First-principles data

When Ta4Nb2C3N3 (P-62m) (1 + 1 superlattice) is calculated with PET-OMat-S (machine-learned potential), the bulk modulus is 305 GPa.
When SnPbSi4Ge6 (Pmm2) (2 + 2 superlattice) is calculated with LDA (remark: doubtful: the gap is so narrow that the bands may be crossed or inverted), the calculated band gap is 0.12 eV.
When an ultrathin sheet of hafnium(IV) selenide is calculated with PBE+D3(BJ), the E_vac − E_CBM is 4.95 eV.
When PdAu (P-6m2, No. 187) is calculated with LDA, the volume is 15.5 Å^3/atom.
When SnGeSe4 (I-4) is calculated with HSEsol, the calculated band gap is 2.20 eV.
When ZrIr2 (Fd-3m, No. 227) is calculated with r2SCAN, the calculated band gap is 0.00 eV. Experimentally, it has a band gap of 0 eV (Laves, a metal, no gap).
When WTiO4 (Cmmm, No. 65) is calculated with PBEsol (remark: doubtful: it includes the strain energy of another functional's geometry), the ΔHf is -2.50 eV atom⁻¹.
We ran PBE+D3(BJ) on an ultrathin sheet of cadmium dichloride (2L, parallel, top-layer Cl over bottom-layer Cd) and found that its binding energy per unit area between the two layers is 0.182 J/m^2.